r2SCAN gives a Fe₃Ga₂(112̄0) slab in R3̄m, No. 166 (8.1 Å film) a density of states within about 0.2 eV of the Fermi level of 0.519 states/eV per atom, a spin polarisation near the Fermi level of -38.18 % and a largest spin moment on one atom of 2.846 μB.
sX-LDA predicts that a K₃Sb₂(110) slab in C2/c, No. 15 (6.4 Å film) (remark: doubtful: this k-mesh is coarse for a metal) has an electron affinity of 1.74 eV.
r2SCAN predicts that the Au(Rh) defect (site 2 of 3) in Sr₂MgRh₄As₃ in C222, No. 21 (1 in 12) has a lattice constant a of 6.015 Å, a lattice constant b of 5.973 Å, a lattice constant c of 10.56 Å, a mean distance from the doped site to its 4 nearest neighbours of 2.659 Å and a change in volume per atom of 1.324 %.
HSE06 predicts that TaVFe in Imma has a calculated band gap of 0.00 eV.
MACE-MPA-0+D3(BJ) (machine-learned potential) gives an atomically thin sheet of δ-gallium selenide in P6₃mc, No. 186 (3 layers) a cleavage energy of 0.34 J/m².
GAM predicts that Pt10In5Ga in P2/m has a volume of 17.2 Å³ per atom.
r2SCAN+rVV10 predicts that NiAl₅ in P4/mmm, No. 123 has a formation energy of -0.21 eV per atom.
HSE06 predicts that the neutral Vac(Sb) defect (site 1 of 2) in Al₆PAs₃Sb₂ in P3m1, No. 156 (48-atom cell) (remark: doubtful) has a net spin moment of the cell of 0.500 μB and a largest spin moment on one atom of 0.042 μB.